SnCu₂ZnTe₃Se (Cm, No. 8) by hybrid DFT (HSE06) -> E_form -0.39 eV atom⁻¹
Bi₃Mg₄K₂Cs₂Sb (I4mm, No. 107) by DFT (r2SCAN) (remark: without LO-TO splitting) -> maximum zone-center phonon frequency (no LO-TO splitting) 259 cm-1
InBa₃O (Pm3̄m, No. 221) by DFT (r2SCAN) -> E_form -1.40 eV atom⁻¹
Ta₂CSb (P6₃/mmc, No. 194) by DFT (LDA) -> electronic density of states near the Fermi level (within about 0.2 eV) 0.500 states/eV per atom
AlCoMn₂ (F4̄3m, No. 216) by DFT (r2SCAN) (remark: without LO-TO splitting) -> maximum zone-center phonon frequency (no LO-TO splitting) 338 cm-1
ZrWIr6 (P4/mmm) by DFT-PBEsol -> electronic density of states near the Fermi level (within about 0.2 eV) 0.385 states/eV per atom, modulus of rigidity (Hill average) 215.8 GPa, E_Hill 533.5 GPa, elastic stiffness c11 636.7 GPa, elastic stiffness c12 132.2 GPa, elastic stiffness c13 231.7 GPa
TaZr2MoP4 (Pmm2) by hybrid DFT (HSE06) -> E_form -1.10 eV atom⁻¹
GaB3Sb2As2 (Cm), +2% uniaxial strain along [010], other dimensions held by PET-OMAD-S (machine-learned potential) -> lowest q = 0 optical phonon frequency ν_opt (minus sign if imaginary) 68.93 cm-1
6H-SiC, -0.5% equibiaxial strain in (101̄0) by DFT (r2SCAN) -> lattice parameter c 15.03 angstrom, D_calc 3.249 g/cc, average nearest-neighbor distance ⟨dNN⟩ 1.879 angstrom, d_min(Si–first shell) 1.878 angstrom, maximum first-shell Si–neighbour separation r_max 1.886 angstrom, lattice strain Δd/d0 of the (101̄0) planes 0.155 % [experiment: unstrained SiC (6H, P63mc): density = 3.21 g/cm³; unstrained SiC (hexagonal, P63mc): a = 3.073, c = 15.118 Å]
Mo₂V₃ (R3̄m, No. 166), -2.25% [0001] uniaxial strain by r²SCAN+SOC -> average volume per atom 14.1 Å^3/atom
GeSi₅ (P3m1, No. 156), -0.75% equibiaxial strain in (0001) by hybrid DFT (HSE06) -> computed Eg 1.06 eV
ScCN₂F (Cmcm, No. 63) by PET-OMAD-S (machine-learned potential) -> lowest q = 0 optical phonon frequency ν_opt (minus sign if imaginary) 146.1 cm-1